DFT results

## PdLi8 [No. 139]
MACE-MPA-0 (machine-learned potential) results
ΔE_f: -0.1 eV atom⁻¹

## Si24H56BiI9N4 [No. 2]
DFT (PBEsol) results
elastic Debye temperature θ_D: 111.7 K

## cubic spinel ZnGa2O4, +1.6% axial strain in the [001] direction
RS-DDH results
calculated energy gap: 4.9 eV

## HfFe2Al [No. 221]
DFT (PBEsol) results
V/N: 13 Å³ per atom

## Ti2ScN [No. 166]
optB88-vdW results
electronic DOS in a window of about ±0.2 eV centered on the Fermi energy: 1.183 states/eV per atom
mean Fermi velocity ⟨v_F⟩: 1.764 10⁵ m/s

## Y4AlAs5 [No. 87]
r2SCAN meta-GGA results
ΔE_f: -1.4 eV atom⁻¹

## ordered Sc4As0.5P0.5Bi3 [No. 71], +0.5% isotropic strain within the (100) plane
r2SCAN meta-GGA results
longest Bi–neighbour distance in the first coordination sphere: 3.120 Å
strain along the (100) plane normal: -0.364 %

## V2Fe3Al [No. 123]
DFT (PBEsol) results
lowest zone-center optical phonon frequency (negative if imaginary): 147.7 1/cm

## AgCuHgGeTe4 [No. 82], +1.6% axial strain in the [110] direction
DFT (PBEsol) results
V/N: 30 Å³ per atom

## Sc3C2 [R-3m], at 5 GPa
DFT (PBEsol) results
electronic DOS in a window of about ±0.2 eV centered on the Fermi energy: 0.420 states/eV per atom

## SnTiO3 [No. 167]
LAK results
median of the energy distribution of optical transitions: 5.175 eV

## Cs2AuRhCl6 [No. 225]
DFT (PBEsol) results
remark: without LO-TO splitting
highest optical phonon frequency at Γ: 291 1/cm

## CdTa2O6 [No. 12]
DFT (PBEsol) results
V/N: 13 Å³ per atom

## CoPtNi [No. 156], +3% isotropic strain within the (11-20) plane
EAM (force field) results
strain energy per atom: 18.25 meV atom⁻¹
⟨σ_∥⟩ (tension positive): 7.890 GPa

## C10H4F2O2S [No. 62]
PBEsol+D3(BJ) results
calculated E_g (direct): 3.495 eV

## BPH5Br [Cmc21]
r2SCAN+D3(BJ) results
effective mass of electrons: 1.61 m_e